Computed values

monoclinic InGaZnO4 [P2/m, monoclinic], W on the In site complexed with a Ga-site vacancy (W_In–V_Ga), Ga and Zn ordered in rows, charge +1, spin 1/2, on the In site with 6 O at a mean 2.19 Å, about C1 symmetry, nucleus: Zn with 4 O at 1.95 to 2.00 Å, 1.96 Å from the atom with the most spin | PBEsol on HSE06 geometries (remark: not fully relaxed) | CQ(⁶⁷Zn): -6.73 MHz | net spin within the atom's Voronoi cell: 0.023 electrons
B4 ZnO, Co on the Zn site (Co_Zn), charge +1, spin 2, about Cs symmetry, nucleus: Zn with 4 O at 1.96 to 2.02 Å, 3.24 Å from the atom with the most spin | DD-PBE0 on HSE06 geometries | CQ(⁶⁷Zn): 11.0 MHz | net spin within the atom's Voronoi cell: 0.005 electrons
c-Si, substitutional C dopant complexed with a substitutional Zn dopant (C_Si–Zn_Si), charge 0, spin 1, about C3v symmetry, nucleus: Zn with 1 C at 2.08 Å and 3 Si at 2.55 to 2.56 Å, part of the defect, 2.55 Å from the atom with the most spin | PBEsol on HSE06 geometries | CQ(⁶⁷Zn): -28.4 MHz | net spin within the atom's Voronoi cell: 0.171 electrons